Simulation summary

1. sixfold-coordinated site on GaF3(01-12), reaction Ga* + 3 F* + 3 Si(CH3)3(OCH3)(g) → Ga vacancy + Ga(OCH3)3(g) + 3 SiF(CH3)3(g) at a top Ga atom (originally bonded to 6 F), surface unit cell of 2.01 nm²: r2SCAN+rVV10 (remark: this method missed its lab check on which materials etch) overall reaction energy per atom removed 3.84 eV
2. SnF4(s) in I4/mmm, etch reaction SnF4(s) + 2 HCOOH(g) → SnF2(HCOO)2(g) + 2 HF(g): RPBE//r2SCAN+rVV10 (remark: only r2SCAN+rVV10 has a lab check's verdict) overall reaction energy per atom removed 0.19 eV
3. fluorinated monoclinic ZrO2(-111), with 18.0 F per nm², reaction Zr* + 4 F* + 2 CH3SH(g) → Zr vacancy + ZrF2(SCH3)2(g) + 2 HF(g) at a top Zr atom (originally bonded to 6 F; already out on the surface, 6.4 Å from its lattice site), in a rebuilt form of the surface, 1.33 nm² cell: RPBE//r2SCAN+rVV10 (remark: r2SCAN+rVV10 missed its lab check on which materials etch; the surface has many rebuilt forms, and lower ones may exist; the surface is metastable, as it has a lower form) overall reaction energy per atom removed 2.93 eV
4. β-ZrF4(100) with one added ZrF4 unit, reaction Zr* + 4 F* + 2 CH3COOH(g) → ZrF2(CH3COO)2(g) + 2 HF(g) at the added Zr atom (originally bonded to 6 F), 1.54 nm² cell: ωB97M-V//r2SCAN+rVV10 (remark: r2SCAN+rVV10 missed its lab check on which materials etch) overall reaction energy per atom removed 2.17 eV
5. fluorinated rutile SnO2(110), with 9.3 F per nm², reaction Sn* + 4 F* + 3 CH3SH(g) → Sn vacancy + SnF(SCH3)3(g) + 3 HF(g) at a top Sn atom (originally bonded to 5 O and 1 F), 1.29 nm² cell: ωB97M-V//r2SCAN+rVV10 (remark: r2SCAN+rVV10 missed its lab check on which materials etch; sensitive to the slab's thickness) overall reaction energy per atom removed 5.37 eV
6. (10-10) surface of LaCl3, reaction La* + 3 Cl* + 3 iPrOH(g) → La vacancy + La(OiPr)3(g) + 3 HCl(g) at a top La atom (originally bonded to 8 Cl), surface unit cell of 1.96 nm²: ωB97M-V//r2SCAN+rVV10 (remark: r2SCAN+rVV10 missed its lab check on which materials etch) overall reaction energy per atom removed 7.21 eV
7. α-AlF3(01-12) at its sixfold site, reaction Al* + 3 F* + 3 Ga(NMe2)3(g) → Al vacancy + Al(NMe2)3(g) + 3 GaF(NMe2)2(g) at a top Al atom (originally bonded to 6 F), 1.92 nm² cell: ωB97M-V//r2SCAN+rVV10 (remark: r2SCAN+rVV10 missed its lab check on which materials etch) overall reaction energy per atom removed 6.51 eV